Simulation summary

DD-r2SCAN gives Va_O in zircon-type ZrSiO4 (net spin moment: 0 μB for charge 0, 1 μB for charge -1) (remark: such values missed their lab check) an E_em^vert (e⁻ capture, initial q = 0) of 0.29 eV, a Franck-Condon photoionization energy for electron release from charge -1 of 2.05 eV, a photon energy of vertical emission on hole capture at charge -1, if radiative of 5.63 eV and a vertical photoionization energy for hole emission from charge state 0 of 7.39 eV. rev-vdW-DF2 gives phosphorus interstitial in the subsurface region of Rh(111) (P: 1.8 at./nm², strongest-binding site 2.15–4.3 Å deep) a signed vertical distance of P above the clean slab's top atoms of -3.13 Å, a P–Rh NN distance of 2.16 Å and a P Bader charge of 0.58 e.